HfTi4C5 in I4/m, (110) surface, 9.8 Å film by r2SCAN+D3(BJ)+SOC → calculated E_g 0.00 eV
BaMgZn2Ga2 in P-3m1 by r2SCAN+SOC → calculated E_g 0.00 eV
L21 FeCo2Ge by PBEsol+DMFT → calculated E_g 0.00 eV
RuMo8(110) in I4/mmm, 19.8 Å thick film by HISS → calculated E_g 0.00 eV
Pd5Pt(010) in C2/m, 12.4 Å thick film by TM → calculated E_g 0.00 eV
Au2Cs3Br(110) in P4/mmm, 11.9 Å thick film by r²SCAN → calculated E_g 2.37 eV
RbSb2Se4 in P-1 by r²SCAN → calculated E_g 1.34 eV
MoRb3Se4 in I-43m by HSEsol (remark: doubtful: the k-mesh, or the interpolation on it, may be too coarse) → calculated E_g 0.93 eV
In4Ti5(110) in I4/mmm, 21.4 Å thick film by HSE06 → calculated E_g 0.00 eV
Sn2Ir2Ca(110) in P4/nmm, 4.4 Å thick film by HISS+SOC → calculated E_g 0.00 eV
GaAu2Zr(110) in Fm-3m, 7.0 Å thick film by r2SCAN+SOC → calculated E_g 0.00 eV
YCoSi in P4/nmm by HSE06 → calculated E_g 0.00 eV